HSE06 run on Sr2Ag2SeTeF2 in P4mm, K substituting for Sr (site 1 of 2), 1 in 8 (remark: doubtful: it includes the strain energy of another functional's geometry) finished: energy of substitution = 2.73 eV
r2SCAN run on Cu₂ZnSiS₃Te in Cm, monoclinic (remark: doubtful) finished: harmonic mean of the directional hole effective masses = 0.758 m_0